cubic cadmium selenide (F-43m, no. 216), +1.6% biaxial strain in the (001) plane | Stillinger-Weber (force field) | ΔE vs. the undeformed cell 4.010 meV atom⁻¹ | mean in-plane normal stress in the tension-positive convention 1.423 GPa
B2 AgSc (Pm-3m, no. 221), +2% uniaxial strain along [001] | PET-OMAD-S (machine-learned potential) | ΔE vs. the undeformed cell 1.042 meV atom⁻¹ | uniaxial stress σ (positive in tension) 0.857 GPa
zincblende beryllium telluride, +2.4% biaxial strain in the (110) plane | PBE+D4 | ΔE vs. the undeformed cell 10.64 meV atom⁻¹ | mean in-plane normal stress in the tension-positive convention 3.164 GPa
cubic rubidium sulfide, +2.4% biaxial strain in the (110) plane | PBEsol | ΔE vs. the undeformed cell 3.117 meV atom⁻¹ | mean in-plane normal stress in the tension-positive convention 0.666 GPa
rutile GeO2 (P42/mnm), +1.5% biaxial strain in the (001) plane | rigid-ion Morse (force field) | ΔE vs. the undeformed cell 6.230 meV atom⁻¹ | mean in-plane normal stress in the tension-positive convention 6.813 GPa
zinc selenide, -1% biaxial strain in the (001) plane | PBE | ΔE vs. the undeformed cell 1.222 meV atom⁻¹ | mean in-plane normal stress in the tension-positive convention -0.751 GPa
L12 SnPt3 (Pm-3m, no. 221), +2% biaxial strain in the (001) plane | PET-MAD-S 1.6 (machine-learned potential) | ΔE vs. the undeformed cell 5.416 meV atom⁻¹ | mean in-plane normal stress in the tension-positive convention 2.682 GPa
AlBP2 (P-4m2, no. 115), +1% uniaxial strain along [100] | PET-OMAD-S (machine-learned potential) | ΔE vs. the undeformed cell 0.735 meV atom⁻¹ | uniaxial stress σ (positive in tension) 1.575 GPa
SrMg2N2 (P-3m1), -1.6% uniaxial strain along [11-20] | PBEsol | ΔE vs. the undeformed cell 2.018 meV atom⁻¹ | uniaxial stress σ (positive in tension) -2.789 GPa
AlGaScN3 (I4mm, no. 107), +1.5% shear strain between [110] and [001] | PET-MAD-S 1.6 (machine-learned potential) | ΔE vs. the undeformed cell 1.378 meV atom⁻¹ | shear stress τ 2.983 GPa
zincblende boron phosphide, -1% uniaxial strain along [110] | GFN1-xTB (tight binding) | ΔE vs. the undeformed cell 1.244 meV atom⁻¹ | uniaxial stress σ (positive in tension) -3.375 GPa
PtS (P42/mmc), -3% biaxial strain in the (001) plane, other dimensions held | PET-OMat-S (machine-learned potential) | ΔE vs. the undeformed cell 26.02 meV atom⁻¹ | mean in-plane normal stress in the tension-positive convention -8.006 GPa
rhombohedral barium titanate, -1.5% uniaxial strain along [0001] | PET-MAD-S 1.6 (machine-learned potential) | ΔE vs. the undeformed cell 2.136 meV atom⁻¹ | uniaxial stress σ (positive in tension) -3.587 GPa
diamond (carbon), -1.6% biaxial strain in the (001) plane | PET-OMAD-S (machine-learned potential) | ΔE vs. the undeformed cell 10.01 meV atom⁻¹ | mean in-plane normal stress in the tension-positive convention -18.34 GPa
zincblende zinc oxide, -3% uniaxial strain along [111] | PBEsol+D3(BJ) | ΔE vs. the undeformed cell 4.230 meV atom⁻¹ | uniaxial stress σ (positive in tension) -4.366 GPa
ordered In0.5Al0.5P0.5As0.5 (P3m1, no. 156), +2.4% biaxial strain in the (0001) plane | PBEsol | ΔE vs. the undeformed cell 12.36 meV atom⁻¹ | mean in-plane normal stress in the tension-positive convention 3.327 GPa